DFT results

formula & space group & case & functional & remark & result & experimental value \\
\hline
GeNbPd & P-62m & neutral antisite niobium on the palladium sublattice, 27-atom cell & DFT (r2SCAN) & - & density of electronic states g(E) within roughly 0.4 eV on either side of the Fermi level 0.600 states/eV per atom & - \\
AsC2GeZr4 & - & (11-20) film, about 8 Å thick, with Hf for the outermost Zr & optB88-vdW & - & electron work function 4.0 eV & - \\
ω-tungsten diboride & - & - & DFT (r2SCAN) & - & density of electronic states g(E) within roughly 0.4 eV on either side of the Fermi level 0.251 states/eV per atom & - \\
C4Si3Ta & Amm2 & scandium incorporated on the tantalum sublattice, 1 in 4 & DFT (r2SCAN) & - & energy of substitution -1.6 eV & - \\
antiferrodistortive strontium titanium oxide & - & gadolinium incorporated on the strontium sublattice, 1 in 8 & DFT-PBEsol & - & a-axis lattice constant 5.473 Å; c lattice constant 7.832 Å; mean dopant–neighbour distance over the 12 closest atoms 2.682 Å; change in average atomic volume -0.635 % & - \\
CoCu3MgY & R3m & - & DFT-PBEsol & - & volume per atom 15 Å3/atom & - \\
As3Ge3La10 & P-62m & lead incorporated on the germanium sublattice, 1 in 6 & DFT-PBEsol & - & density of electronic states g(E) within roughly 0.4 eV on either side of the Fermi level 1.011 states/eV per atom & - \\
MgSn2 & C2/m & (110) facet, 6.1 Å film & DFT (r2SCAN) & - & density of electronic states g(E) within roughly 0.2 eV on either side of the Fermi level 0.312 states/eV per atom & - \\
GaNiRuV & I-4m2 & (100) facet, 7.6 Å film & hybrid DFT (HSE06) & doubtful: it includes the strain energy of another functional's geometry & specific surface energy 2.7 J m⁻² & - \\
zirconium disilicide & C2/c & bismuth incorporated on the silicon sublattice (next to 4 Si and 4 Zr), 1 in 20 & optB88-vdW & doubtful: it includes the strain energy of another functional's geometry & energy of substitution 1.8 eV & - \\
Ba3O8Sr3Ti & C2/m & - & OFR2 & doubtful: it includes the strain energy of another functional's geometry & formation energy -2.8 eV/atom & - \\
Ge2N8Si3Sn & Pm & neutral germanium vacancy (site 2 of 2), 28-atom cell & DFT (r2SCAN) & - & net spin magnetic moment per cell 4 μ_B & - \\
rock-salt tin(II) selenide & - & lead incorporated on the tin sublattice, 1 in 16 & SevenNet-0 (machine-learned potential) & - & energy of substitution -0.2 eV & - \\
AgCu3Hf4Mg4Zn4 & P-43m & - & DFT (r2SCAN) & - & volume per atom 17 Å3/atom & - \\
CoIn5 & I4/mcm & (100) surface, 3.5 Å film & MS-B86bl & doubtful & magnetization M 0.2 μB/atom & - \\
Cu6Ga2TaTi3 & Cm & - & DFT-PBEsol & doubtful: it relaxed to a cell whose proportions differ from the given one's by over 8% & formation energy -0.1 eV/atom & - \\
Hf3ZrBi2As2 & P3m1 & P substituting for As (next to 6 Hf), 1 in 8 & DFT (r2SCAN) & - & energy of substitution -0.8 eV & - \\
BaCl6InLi & P312 & - & DFT (r2SCAN) & - & volume per atom 28 Å3/atom & - \\
C8NbSi4Zr3 & Pm & neutral antisite zirconium on the silicon sublattice (site 4 of 4), 32-atom cell, from the pure elements & OFR2 & doubtful: it includes the strain energy of another functional's geometry & defect formation energy -0.1 eV & - \\
Cd2Mg3O7Zn2 & Cm & copper incorporated on the magnesium sublattice (site 3 of 3), 1 in 9 & DFT (r2SCAN) & - & a-axis lattice constant 11.04 Å; b 3.331 Å; c lattice constant 9.854 Å; mean dopant–neighbour distance over the 4 closest atoms 1.990 Å; change in average atomic volume -0.291 % & - \\
rubidium orthosilicate & P-1 & - & HSE06@PBE & - & calculated energy gap 4.3 eV & - \\
MgPd4Sc2Sn & R-3m & - & DFT-PBEsol & without LO-TO splitting & highest optical phonon frequency at Γ 272 cm^-1 & - \\
C2CaMnO6 & R-3 & - & DFT (r2SCAN) & - & a-axis lattice constant 4.895 Å; c lattice constant 16.23 Å & a = 4.873, c = 16.349 Å (kutnahorite (dolomite type)) \\
Br2I4Rb2Tc & C2/m & (001) facet, 12.6 Å film & MACE-MPA-0 (machine-learned potential) & - & specific surface energy 0.0 J m⁻² & - \\
In2SnBr2I2 & C2/m & (010) surface, 10.8 Å film & DFT-PBEsol & - & E_vac − E_CBM 4.2 eV & - \\
Ca3LiO6Sb & R-3c & zinc incorporated on the calcium sublattice, 1 in 12 & hybrid DFT (HSE06) & doubtful: it includes the strain energy of another functional's geometry & energy of substitution 3.9 eV & - \\
zinc silicate-II & - & hydrogen incorporated on the oxygen sublattice, 1 in 16 & DFT (r2SCAN) & - & calculated widest band gap in the vicinity of the Fermi level 2.343 eV; calculated ε(lowest unoccupied) − ε(highest occupied) 0.566 eV & undoped Zn2SiO4 (willemite, R-3): band gap = 5.4 eV \\
delafossite CoO2Pd & R-3m & (11-20) facet, 5.6 Å film & DFT-PBEsol & - & specific surface energy 1.7 J m⁻² & - \\
Fe5Pd2Pt5 & C2/m & - & MS1 & doubtful: it includes the strain energy of another functional's geometry & formation energy -0.2 eV/atom & - \\
Ba2O3Zn & C2/c & gold incorporated on the zinc sublattice, 1 in 4 & DFT-PBEsol & - & net spin magnetic moment per cell 1 μ_B; max. atomic spin moment ms 0.288 μ_B & - \\
S2SeSn6Te3 & C2/m & phosphorus incorporated on the tellurium sublattice (site 2 of 2), 1 in 9 & PET-MAD-S 1.6 (machine-learned potential) & doubtful: the cells may differ in a second way, such as a distortion that only some of them made, so their differences needn't come from the stated change & energy of substitution 0.5 eV & - \\
AgPdSc2 & P4/mmm & (110) facet, 11.7 Å film & hybrid DFT (HSE06) & doubtful: the k-mesh, or the interpolation on it, may be too coarse & density of electronic states g(E) within roughly 0.2 eV on either side of the Fermi level 0.586 states/eV per atom & - \\